Relaxed structures from a DFT study of the gas-phase ligand exchange Ga(CH3)F2 + Al(CH3)3 → Ga(CH3)2F + Al(CH3)2F

They can include metastable forms and fragments. Learned potentials proposed many of the starting structures.

The products' complex (1 Al, 4 C, 2 F, 1 Ga and 12 H atoms, singlet), relaxed in ωB97X-D3(BJ):
20
pbc="F F F"
Ga 1.239 0.559 0.773
C 1.673 -0.615 2.261
H 0.962 -1.453 2.295
H 1.62 -0.075 3.219
H 2.689 -1.025 2.157
F -0.745 0.655 0.727
F 0.75 -0.645 -0.731
Al -1.054 -0.472 -0.661
C 1.863 2.205 -0.05
H 2.909 2.109 -0.381
H 1.242 2.444 -0.925
H 1.806 3.046 0.657
C -1.673 0.543 -2.201
H -1.64 -0.06 -3.125
H -1.063 1.445 -2.378
H -2.718 0.876 -2.075
C -1.839 -2.124 0.007
H -2.893 -1.982 0.301
H -1.825 -2.92 -0.757
H -1.303 -2.511 0.89

The reactants' complex (1 Al, 4 C, 2 F, 1 Ga and 12 H atoms, singlet), relaxed in ωB97X-D3(BJ):
20
pbc="F F F"
Ga 0.187 0.729 -1.736
C 1.679 -0.347 -0.757
H 1.759 -1.219 -0.081
H 2.429 0.391 -0.44
H 1.996 -0.781 -1.721
F -0.431 -0.234 -3.084
F 0.923 2.263 -2.2
Al -0.083 -0.284 0.549
C -0.976 -2.003 0.397
H -0.357 -2.829 0.786
H -1.929 -2.028 0.952
H -1.205 -2.234 -0.658
C 0.553 0.655 2.124
H 1.011 1.624 1.865
H 1.312 0.068 2.669
H -0.266 0.859 2.835
C -1.373 1.2 -0.444
H -2.069 1.269 -1.297
H -1.995 0.687 0.314
H -1.166 2.213 -0.074
